wurtzite gallium nitride, Ru-on-Ga substitution, charge -1, spin 2, about Cs symmetry, nucleus: N with 3 Ga at 1.89 to 1.91 Å and 1 Ru at 2.16 Å, 2.16 Å from the atom with the most spin | HSE (remark: the ground state is unsure) | isotropic ¹⁴N hyperfine coupling a 5.11 MHz | axial ¹⁴N hyperfine coupling b (A∥ = a + 2b) 0.80 MHz | quadrupole coupling eQVzz/h of ¹⁴N -0.91 MHz | field-gradient asymmetry η 0.52 | net spin on the atom (in its Voronoi cell) 0.155 electrons | net s spin on the atom (in its PAW sphere) 0.008 electrons
α-quartz SiO2(10-10) with 7.6 vicinal silanols per nm², after adsorbing 6.1 HF per nm², reaction HF(g) → HF(surface, split or whole), surface area of 1.31 nm² per cell | RPBE//r²SCAN+rVV10 (remark: not checked against measurements) | mean reaction energy (from zero up to this coverage) -0.53 eV | mean reaction energy (from 4.6 per nm² up to this coverage) -0.45 eV
a shorted capacitor of wurtzite Al0.67Sc0.33N (0001) between Ru(0001) electrodes, 8 cation planes thick, ordered alloy with zigzag chains of the rarer cation, hcp Ru strained to fit the film, abrupt single-domain model, with 1/3 N removed for each outermost cation at its top interface, polarized away from the top interface | PBEsol with a finer k-mesh on r²SCAN+rVV10 geometries (remark: not checked against measurements; includes any change in the interface's reconstruction) | energy change from the stoichiometric interface (relative to N2 at 0 K, uncorrected) 1.76 eV per N removed
ordered Hf$_{0.5}$Zr$_{0.5}$O$_2$ (Pc), Ti–H complex (Ti$_{Hf}$–H$_{i}$), polar orthorhombic phase, Hf and Zr in alternate (001) planes, charge -2, spin 1/2, about C1 symmetry, nucleus: Ti with 7 O at 2.05 to 2.51 Å, part of the defect and with the most spin | HSE (remark: transition-metal guests' couplings missed their lab check; the orbital term is left out, and may be large) | axial ⁴⁷Ti hyperfine coupling b (A∥ = a + 2b) 17.4 MHz